DFT results

Compound  Symmetry  Case  Theory  Remark  Result
gas-phase oxidative addition Pt(CH3)2(cod) + HCl → PtH(CH3)2(cod)Cl  -  cod: 1,5-cyclooctadiene  PW6B95-D3(BJ)//ωB97X-D3(BJ)  the same calculation in ωB97M-V missed its lab check on activation energies  ΔH‡(298 K) relative to separated reactants on the singlet surface 96.4 kJ mol⁻¹
V_O-2H complex in a-InZnO with In:Zn = 5:1  -  -  DD-PBE0  a learned potential made the glass; not checked against measurements  reaction energy per H for filling the vacancy with H from H<sub>2</sub>(g), standard deviation over sites (q = +2 empty, q = 0 filled, E<sub>F</sub> at CBM) 0.24 eV; reaction energy per H for filling the vacancy with H from H<sub>2</sub>(g), standard deviation over sites (q = 0 empty, q = 0 filled, E<sub>F</sub> at CBM) 0.55 eV
an O vacancy near the interface of amorphous Al2O3 on amorphous SiO2  -  5.9 Å into the amorphous SiO2 from interface 1, at a site bonded to 2 Si  HSE06  one site in one model  net spin moment, q = +2 0.00 Bohr magnetons; nearest Si–Si spacing across the vacancy for q = +2 4.90 Å
Rh<sub>2</sub>Si  Pnma  (101) face, outer planes as cut: Si/Rh/Rh/Rh at depths of 0.0/0.2/0.5/0.7 Å, number 2 by rising energy of 2 such terminations, which differ deeper down, axes: 5.5 × 3.9 × 7.4 Å  RPBE//rev-vdW-DF2  not checked against measurements  work function φ 4.7 eV
the gas-phase reaction CoCl2 + SiH4 → CoHCl + SiH3Cl  -  -  ωB97M(2)//PBE0-D3(BJ)  not checked against measurements; the saddle lies below the separated products; oxidative addition wasn't searched  one-step activation enthalpy at 298 K relative to the separated reactants 77.3 kJ mol⁻¹
H2O adsorbed on hydroxylated tetragonal SrTiO3(001), SrO-ended, with 3.3 OH that bridge two Sr and 3.3 lattice OH per nm²  -  coverage 0.83 per nm², intact  HSE06-D3//r²SCAN+rVV10  not checked against measurements; the real surface's reconstruction is left out; the surface is metastable, as it has a lower form  adsorption energy (negative if bound) -0.86 eV
bare Co(0001) substrate  -  ordered monolayer of the alkyne C14H26 (R-C≡CH → RCC* + ½ H2, R = dodecyl), 5.44 molecules/nm², 2 per cell  rev-vdW-DF2  not checked against measurements  reaction energy per molecule relative to the uncoated surface and gas-phase molecules (negative = favorable) -2.88 eV; areal reaction energy ΔE/A (uncoated surface and gas as reference, ΔE < 0 favorable) -15.7 eV/nm²; work function of the unfunctionalized surface 5.23 eV
the reaction CH2OH* → CH2* + OH* on Ru(10-11)  -  -  rev-vdW-DF2  -  C-O bond length in the transition state (breaking bond) 1.86 Å; ν<sub>imag</sub> of the transition state (magnitude, slab frozen) 419 cm^-1; net charge on the adsorbate at the saddle point (Bader partitioning) -0.52 e; ZPE difference between transition state and initial state -0.10 eV
gas-phase dissociation MoOCl(OMe) → MoOCl + OCH3  -  -  r²SCAN-D4//ωB97X-D3(BJ)  not checked against measurements  BDE at 0 K 4.00 eV
polar orthorhombic (Pca21) Hf0.5Zr0.5O2 with Gd on 6.25% of the cation sites, Ga on 6.25% of the cation sites and compensating vacancies on 3.12% of the O sites  -  stress-free, one quasi-random Hf14Zr14Gd2Ga2O62 cell, single domain, axis 1 the long one and 3 along the polarization as counted from fluorite  r²SCAN+rVV10  not checked against measurements  piezo coefficient d33 -3.2 pm/V; piezo coefficient d31 -0.7 pm/V; piezo coefficient d32 -2.4 pm/V; piezo coefficient d15 -0.2 pm/V; piezo coefficient d24 8.8 pm/V; d<sub>33</sub>,f of a substrate-clamped film along the c axis -4.20 pm/V
HfO2  Pca21  B on Hf's site  r²SCAN with HSE06 band edges  the carriers may be the host's own; a charge may not be stable; this method missed its lab check  q<sub>max</sub> (stable charge states) 3 e
Co atom inserted into amorphous HfO<sub>2</sub>  -  charge q = -1, E<sub>F</sub> − E<sub>VBM</sub> = E<sub>g</sub>/2, mean of the per-cell minimum-energy sites  HSE06 on r²SCAN geometries  not checked against measurements; a learned potential made the glass; an electronic state is unsure; the glass settled further in some cells  solution energy relative to a free Co atom 0.50 eV
Si  -  H interstitial next to substitutional C, charge 0, spin 1/2, about C3v symmetry, nucleus: Si with 4 Si at 2.34 to 2.36 Å, 3.55 Å from the atom with the most spin, mean of 3 alike  DD-PBE0 on HSE06 geometries  -  Voronoi spin population of the atom 0.032 electrons
(La, Sc) co-substituted perovskite SrTiO<sub>3</sub> (4 La on Sr sites and 4 Sc on Ti sites per 8 formula units)  -  single SQS, relaxed to zero stress  LDA  not checked against measurements  energy with respect to 0.5 SrTiO<sub>3</sub> + 0.5 LaScO<sub>3</sub> in their perovskite phases 63.1 meV per formula unit
SiBr<sub>3</sub>I* on the Si-terminated hexagonal MoSi<sub>2</sub>(10-11) surface  -  -  r²SCAN+rVV10//rev-vdW-DF2  the same calculation in rev-vdW-DF2 missed its lab check on binding energies  adsorption free energy in the harmonic approximation at 200 °C and 10 Pa 0.73 eV; adsorption free energy in the harmonic approximation at 300 °C and 10 Pa 0.99 eV; adsorption free energy in the harmonic approximation at 400 °C and 10 Pa 1.26 eV
tetragonal P42/nmc phase of Hf<sub>0.5</sub>Zr<sub>0.5</sub>O<sub>2</sub> with La (6.25% of cation sites) and Al (6.25% of cation sites), charge-balanced by vacancies on 3.12% of the O sublattice  -  σ = 0, single SQS configuration, Hf<sub>14</sub>Zr<sub>14</sub>La<sub>2</sub>Al<sub>2</sub>O<sub>62</sub>  r²SCAN+rVV10  this method missed its lab check; the tetragonal cell is distorted, and is tetragonal only on average  mean static relative permittivity at constant strain 29.5; lowest principal clamped static permittivity ε^S 24.2; intermediate principal component of the static permittivity tensor (clamped) 31.4; greatest principal value of the static relative permittivity tensor at zero strain change 32.9
aq. reaction producing H<sub>2</sub>SO<sub>4</sub> + SiH<sub>2</sub>(GeH<sub>3</sub>)(OGeH<sub>3</sub>) from S(O)<sub>2</sub>(OH)(OOH) + SiH<sub>2</sub>(GeH<sub>3</sub>)<sub>2</sub>  -  1 molar in pure water, molecules treated as undissociated, explicit solvent omitted  PBE0-D3(BJ)/SMD//B3LYP-D4  checked against only a few measurements  change in Gibbs energy on reaction at 25 °C -418.7 kJ mol⁻¹
low-cristobalite SiO<sub>2</sub> (101) facet carrying trimethylsilyloxy groups at 2.4/nm² and OH at 2.4/nm²  -  Hf atom (bonded to 4 Br, and to O of the surface) of intact adsorbed HfBr4, surface coverage 0.61 nm⁻²  r²SCAN ΔSCF on r²SCAN+rVV10 geometries  its lab check passed, but had no case like this; one of several forms of this termination; its calibration, in a metal, may not carry over; less sure for a transition metal in a compound  binding energy E<sub>b</sub> of the hafnium 4f7/2 level with respect to the vacuum level of the surface without adsorbates (calibrated to one measured line) 22.46 eV
reaction Ru(chd)(CO)3* → Ru(cyclo[CH2CHCHCHCHCH])(CO)3* + H* on Al-terminated RuAl(100)  -  chd: 1,3-cyclohexadiene  rev-vdW-DF2  this method puts whole depositions too far uphill; an adsorbed state has a lower form, perhaps behind a barrier  Δ<sub>r</sub>E for separately adsorbed species -0.47 eV
adsorbate-free W(110)  -  Co atom (in C6H5CoO; bonded to 6 C, and to 3 W of the surface) of the adsorbed product of the step CoCp(CO)2 → Co(C5H5)(CO)* + CO*, surface coverage 0.88 nm⁻²  r²SCAN+rVV10  the product may have lower forms  smallest bond length d(Co–C) 1.92 Å; max. Co-C bond distance 2.10 Å; minimum Co–W bond distance to the substrate 2.45 Å; longest Co–W bond length to the surface 3.01 Å; height h above the top non-H atom of the adsorbate-free slab 1.9 Å
Mo<sub>5</sub>Si<sub>3</sub>  I4/mcm  (110) face, outer planes as cut: Mo2/Mo2Si2/Mo2/Si at depths of 0.0/1.4/2.7/3.6 Å, axes: 9.7 × 9.7 × 4.9 Å  r²SCAN+rVV10//rev-vdW-DF2  not checked against measurements  surface formation energy (at mid-range chemical potentials) 3.5 J/m^2
the gas-phase dissociative ionization e⁻ + MoH2F2 → MoHF2 + H⁺ + 2 e⁻  -  -  B2GP-PLYP-D3(BJ)//ωB97X-D3(BJ)  not checked against measurements; a ground state's spin is unsure  0 K thermochemical threshold energy 16.09 eV
equilibrium C<sub>8</sub>H<sub>5</sub>O<sub>4</sub>⁻(aq) ⇌ C<sub>8</sub>H<sub>4</sub>O<sub>4</sub>²⁻(aq) + H⁺(aq)  -  ligand, in any protonation state: phthalate  ωB97M-V/SMD//B3LYP-D4 with 12 explicit outer waters plus a DLPNO-CCSD(T) correction found without them  the method's mean absolute error on like measurements is 1.0 log units  acid dissociation constant (pKa) at 25 °C 4.0
gas-phase dissociation InMe(OH)2 → InMe(OH) + OH  -  -  ωB97M-V//ωB97X-D3(BJ)  not checked against measurements  BDE at 0 K 3.75 eV
excess nitrogen atom in a-Ta<sub>36</sub>Si<sub>14</sub>N<sub>50</sub>  -  in one cell, at the highest saddle of the easiest endless path, with nearby atoms Si 1.66, Ta 2.03, Ta 2.05 Å away, without zero-point energy  r2SCAN  not checked against measurements; a cell of the glass isn't fully settled; exchange with the host's own atoms wasn't searched, and may be easier; for H in metallic glasses such barriers are mostly above the measured ones; a learned potential made the glass  activation energy of permeability (per atom, from N<sub>2</sub> gas) 0.85 eV; activation energy for diffusion 2.82 eV
2H-WSe<sub>2</sub>  P6<sub>3</sub>/mmc  H interstitial next to an O atom occupying a Se lattice site, 2H polytype, at the measured lattice, charge -1, atom: W with 1 O at 2.21 Å and 5 Se at 2.52 to 2.57 Å, 2.2 Å from the defect  r2SCAN  -  net Bader charge on W in the ground state 1.14 e; defect-induced change in the Bader charge on tungsten 0.04 e
pre-reaction complex of the gas-phase oxidative addition NiCl<sub>2</sub> + H<sub>2</sub>O → NiH(OH)Cl<sub>2</sub>  -  triplet multiplicity  PBE0-D3(BJ)//ωB97X-D3(BJ)  not checked against measurements  H<sub>rel</sub> (298 K, separated reactants as zero) -79.0 kJ mol⁻¹
4H-SiC  P63mc  vacancy of Si, on the hexagonal site of Si, net spin 2 μB at charge 0 and 3 μB at charge -1, in a metastable form at charge 0  DD-r²SCAN  may be a broken-symmetry spin state; such values missed their lab check  luminescence band width at 0 K for capture of an electron by the defect with charge 0 0.33 eV; emission FWHM at 0 K for hole capture in charge state -1 0.32 eV
amorphous Al2O3 with 7.2 OH per nm²  -  MoCl5 adsorbed on a full inhibitor layer of 1-octanethiol (bound by OctSH + OH* → C8H17S* + H2O; 4.5 per nm²), 1.11 nm² cell  transition-state theory on r²SCAN+rVV10  not checked against measurements; one patch of a glass that a learned potential made; the slab has a lower form; with estimated vibrations  log10 of the molecular desorption rate constant in s⁻¹ at 250 °C 12.9
the reaction N2* → 2 N* on Si-terminated CoSi2(111) precovered with 16.1 Si per nm²  -  1.12 nm² cell  harmonic transition-state theory on r²SCAN+rVV10//rev-vdW-DF2  the same calculation in rev-vdW-DF2 missed its lab check on clean surfaces' barriers; the surface itself rearranges  log₁₀ of the forward rate constant k<sub>f</sub> (s⁻¹) at 200 °C -8.6; log₁₀ of the forward rate constant k<sub>f</sub> (s⁻¹) at 300 °C -5.5; log₁₀ of the forward rate constant k<sub>f</sub> (s⁻¹) at 400 °C -3.4; log10 of the reaction probability per incident gas molecule at 300 °C -18.0
reaction CH* → C* + H* on Mo/N-terminated β-Mo2N(001)  -  -  r²SCAN+rVV10//rev-vdW-DF2  not checked against measurements  Δ<sub>r</sub>E for separately adsorbed species -0.20 eV
wurtzite GaN  P63mc  As on Ga's site, charge +1, spin 1/2, about C3v symmetry, nucleus: N with 1 As at 1.91 Å and 3 Ga at 1.99 to 2.01 Å, 3.36 Å from the atom with the most spin, mean of 3 alike  r²SCAN on HSE06 geometries  this charge is never the stable one  ¹⁴N nuclear quadrupole coupling constant 1.88 MHz; Voronoi spin population of the atom 0.107 electrons